Calculated properties

PBE0-D3(BJ)//ωB97X-D3(BJ) run on gaseous SiH(OEt), name: ethoxohydridosilicon (remark: not checked against measurements) finished: vertical ionization energy = 8.73 eV, adiabatic ionization energy = 8.15 eV, vertical electron affinity = 0.31 eV, adiabatic electron affinity = 0.50 eV, anion vertical detachment energy = 0.61 eV
ωB97M-V//ωB97X-D3(BJ) run on gaseous SiCl(OH)3, name: chlorotrihydroxysilane (remark: not checked against measurements) finished: vertical ionization energy = 11.77 eV, adiabatic ionization energy = 10.98 eV
PBE0-D3(BJ)//ωB97X-D3(BJ) run on gaseous FeCp, name: (cyclopentadienyl)iron (remark: a ground state's spin is unsure) finished: vertical ionization energy = 6.78 eV, adiabatic ionization energy = 6.62 eV
B2GP-PLYP-D3(BJ)//ωB97X-D3(BJ) run on gaseous iPr-amd, name: the neutral radical of the N,N'-diisopropylacetamidinato ligand (remark: not checked against measurements) finished: vertical ionization energy = 8.55 eV, adiabatic ionization energy (the cation is rearranged) = 5.38 eV, vertical electron affinity = 1.84 eV, anion vertical detachment energy = 2.12 eV
B2GP-PLYP-D3(BJ)//ωB97X-D3(BJ) run on gaseous TiFCl, name: chlorofluorotitanium finished: vertical ionization energy = 8.19 eV
B2GP-PLYP-D3(BJ)//ωB97X-D3(BJ) run on gaseous SiF(NH2)2, name: diamidofluorosilicon (remark: not checked against measurements) finished: vertical ionization energy = 7.97 eV, adiabatic ionization energy = 6.30 eV, vertical electron affinity = 0.43 eV, adiabatic electron affinity = 1.03 eV, anion vertical detachment energy = 2.08 eV
CCSD(T)//ωB97X-D3(BJ) run on gaseous SiMe(vinyl), name: methyl(vinyl)silicon (remark: not checked against measurements) finished: vertical ionization energy = 8.28 eV, adiabatic ionization energy = 7.81 eV, vertical electron affinity = 0.51 eV, adiabatic electron affinity = 0.72 eV, anion vertical detachment energy = 0.81 eV
ωB97M-V//ωB97X-D3(BJ) run on gaseous RuMe2, name: dimethylruthenium (remark: not checked against measurements) finished: vertical ionization energy = 7.49 eV, adiabatic ionization energy = 7.39 eV, vertical electron affinity = 0.59 eV